amorphous HfO2 with 6.7 OH per nm², reaction O-H* + HfCl4 → O-HfCl3* + HCl at a full inhibitor layer of benzotriazole (bound by benzotriazole + OH* → C6H4N3* + H2O; 4.2 per nm²), less one molecule per cell,, 1.19 nm² cell, gas at 10 Pa
functional: transition-state theory on r2SCAN+rVV10
remark: not checked against measurements; an unconfirmed saddle; one patch of a glass that a learned potential made; with estimated vibrations
log₁₀ of the net reaction rate per surface site (s⁻¹) at 150 °C, side reactions ignored: -0.8
log₁₀ of the net reaction rate per surface site (s⁻¹) at 250 °C, side reactions ignored: -1.0
log₁₀ of the net reaction rate per surface site (s⁻¹) at 350 °C, side reactions ignored: -1.1

amorphous SiO2 with 4.1×10¹⁴ OH/cm², reaction O-H* + Ru(EtCp)2 → O-Ru(EtCp)* + EtCpH (Ru(EtCp)2 = bis(ethylcyclopentadienyl)ruthenium) at a full inhibitor layer of tris(dimethylamino)(methyl)silane (bound by SiMe(NMe2)3 + H* → SiC5H15N2* + C2H7N; 1.4 per nm²), 1.45 nm² cell, gas at 10 Pa
functional: transition-state theory on r2SCAN+rVV10
remark: not checked against measurements; one patch of a glass that a learned potential made; the slab has a lower form; with estimated vibrations
log₁₀ of the net reaction rate per surface site (s⁻¹) at 150 °C, side reactions ignored: -22.9
log₁₀ of the net reaction rate per surface site (s⁻¹) at 250 °C, side reactions ignored: -19.0
log₁₀ of the net reaction rate per surface site (s⁻¹) at 350 °C, side reactions ignored: -16.5